Simulation summary

SrCaAuSb in F-43m by PET-OMAD-S (machine-learned potential) → bulk modulus K 45 GPa
tetragonal Sn4PtIr in P4/mmm, tetragonal, biaxially strained by +0.8% in the (001) plane by PET-OMat-S (machine-learned potential) (remark: without LO-TO splitting) → maximum zone-center phonon frequency (no LO-TO splitting) 164 cm⁻¹
trigonal In2Ag2MgSr in P-3m1, trigonal by r²SCAN+SOC → density of states within about 0.2 eV of the Fermi energy 0.394 states/eV per atom
cubic beryllium oxide in F-43m, cubic, biaxially strained by +1% in the (110) plane by MS2 → calculated VBM–CBM gap 7.27 eV; vs experiment: unstrained BeO (P63mc): band gap = 10.59 eV (ground-state structure, not zinc-blende)
rhombohedral BaAsO3 in R3m, rhombohedral by r²SCAN → lowest zone-centre optic mode frequency (negative when imaginary) -102.6 cm⁻¹
tetragonal Sc4La in I4/mmm, tetragonal, under uniaxial strain of +2.4% in the [001] direction by GGA-PBEsol (remark: without LO-TO splitting) → maximum zone-center phonon frequency (no LO-TO splitting) 203 cm⁻¹
orthorhombic PbGe3Si6 in Imm2, orthorhombic by TASK → calculated E_g (direct) 0.220 eV
rhombohedral B4AlN2As3 in R3m, rhombohedral by PET-OMAD-S (machine-learned potential) → single-crystal elastic constant C11 -761.8 GPa, single-crystal elastic constant C12 1142 GPa, single-crystal elastic constant C13 71.51 GPa, single-crystal elastic constant C33 374.5 GPa, single-crystal elastic constant C44 -79.88 GPa
monoclinic Zn5CdSTe5 in Cm, monoclinic by PET-OMAD-S (machine-learned potential) → bulk modulus K 50 GPa
rhombohedral InScLa2O6 in R-3, rhombohedral by GGA-PBEsol → directional harmonic mean hole mass ⟨1/m_h*⟩⁻¹ 1.282 mₑ
triclinic In2BiKI5Cl in P1, triclinic by r²SCAN → E_form -0.95 eV atom⁻¹
hexagonal magnesium cyanamide in P6_3/mmc, hexagonal by QSGW → calculated E_g (direct) 7.061 eV